Q: What does r2SCAN+rVV10 give for Mo(CO)6 adsorbed on a full inhibitor layer of butyl(dimethylamino)dimethylsilane (bound by SiMe2(nBu)(NMe2) → SiC8H20N* + ½ H2; 2.0 per nm²), less one molecule per cell, on bare Mo(110) (1.54 nm² cell)?
A: The shortest distance from the molecule's O to the surface's Mo is 2.28 Å, the height of the precursor's Mo above the undisturbed layer's top heavy atom is 0.7 Å and the net Bader charge of the adsorbed molecule is -0.26 e.